Computed values

At the r²SCAN+rVV10 level, the (11-20) surface of Rb2Na2Sn2Sb2BrCl [P-3m1] shows a surface energy of 0.48 J/m2. At the r²SCAN level, the cubic Be4Ni3Co (110) surface [Im-3m, no. 229] (no spin) shows a surface energy of 2.87 J/m2. At the r²SCAN level, the tetragonal Mn4N3 (100) surface [I4/mmm, no. 139] shows a surface energy of 0.85 J/m2. At the r²SCAN level, the monoclinic CuNiCo6B4 (10-3) surface [Pm, no. 6] shows a surface energy of 2.72 J/m2. According to r²SCAN, the tetragonal HgCu2SiS4 (001) surface [I-42m, no. 121] (remark: may be polar) has a surface energy of 1.17 J/m2. At the r²SCAN level, the rhombohedral Ga3AsS3 (11-20) surface [R3m, no. 160] (remark: may be polar) shows a surface energy of 0.82 J/m2. According to r²SCAN, the (112) surface of Li2B4O7 [I41cd] (remark: perhaps lowered by a distortion) has a surface energy of 0.96 J/m2. At the r²SCAN level, the hexagonal GeSi7C8 (10-12) surface [P63mc, no. 186] (remark: may be polar) shows a surface energy of 3.26 J/m2. According to r²SCAN, the orthorhombic WCa3N3 (100) surface [Cmcm, no. 63] has a surface energy of 0.96 J/m2. At the r²SCAN+rVV10 level, the tetragonal Sn2In4ZnCdAs8 (102) surface [P-42m, no. 111] shows a surface energy of 0.72 J/m2. According to r²SCAN+rVV10, the orthorhombic Pd2Rb4PoSe2S (001) surface [Pmm2, no. 25] (remark: may be polar) has a surface energy of 0.49 J/m2. At the r²SCAN level, the orthorhombic Ga3Pt5 (110) surface [Cmmm, no. 65] shows a surface energy of 1.21 J/m2. At the r²SCAN level, the (100) surface of orthorhombic TiO2 (titanium(IV) oxide) [Pbcn, no. 60] shows a surface energy of 1.08 J/m2. Measurements on TiO2 (rutile, P42/mnm) find a mean surface energy of 2.2 J/m² (anhydrous surface). At the r²SCAN+rVV10 level, the rhombohedral TaTl3Se2 (0001) surface [R3m, no. 160] shows a surface energy of 0.37 J/m2. According to r²SCAN, the rhombohedral Be5CdSe6 (10-10) surface [R3, no. 146] has a surface energy of 0.40 J/m2. At the r²SCAN level, the tetragonal Al2PtFe (100) surface [P4/mmm, no. 123] shows a surface energy of 1.78 J/m2. According to r²SCAN, the monoclinic tungstia (001) surface [P21/c, no. 14] has a surface energy of 1.98 J/m2. According to r²SCAN, the (10-11) surface of Pb6TeO12 [R3] (remark: perhaps lowered by a distortion) has a surface energy of 0.52 J/m2. At the r²SCAN+rVV10 level, the hexagonal CuNaRb3SiAs3 (21-30) surface [P-6, no. 174] (remark: perhaps lowered by a distortion) shows a surface energy of 0.46 J/m2. According to r²SCAN, the α-quartz-type aluminium orthophosphate (01-12) surface has a surface energy of 0.97 J/m2. According to r²SCAN, the orthorhombic BiSnLa (010) surface [Cmcm, no. 63] has a surface energy of 0.87 J/m2. According to r²SCAN+U, the orthorhombic WCa2O5 (010) surface [Pna21, no. 33] has a surface energy of 0.78 J/m2. According to r²SCAN+rVV10, the tetragonal Sn2GaBr5 (301) surface [I4/mcm, no. 140] has a surface energy of 0.24 J/m2. According to r²SCAN, the trigonal Ge3Te2Se (11-20) surface [P3m1, no. 156] has a surface energy of 0.32 J/m2. At the r²SCAN level, the rhombohedral Cd5Te4S (01-12) surface [R3m, no. 160] shows a surface energy of 0.31 J/m2. According to r²SCAN+U, the monoclinic CuLaO3 (011) surface [P21/c, no. 14] has a surface energy of 0.78 J/m2. According to r²SCAN, the monoclinic TiMnBi2O6 (001) surface [P21, no. 4] has a surface energy of 0.70 J/m2. According to r²SCAN+rVV10, the (11-21) surface of hexagonal PF3 (phosphorus(III) fluoride) [P63mc, no. 186] has a surface energy of 0.11 J/m2. According to LDA, the orthorhombic Mg2LiSbP (111) surface [Cmcm, no. 63] has a surface energy of 0.59 J/m2. According to r²SCAN, the (11-20) surface of rhombohedral MgPo (magnesium polonide) [R-3m, no. 166] has a surface energy of 0.36 J/m2. At the r²SCAN level, the (01-12) surface of Cu3GaAl2O6 [P-3m1] shows a surface energy of 0.97 J/m2. According to r²SCAN+U, the (100) surface of Lu3BiMo2O12 [P21/c] has a surface energy of 0.44 J/m2.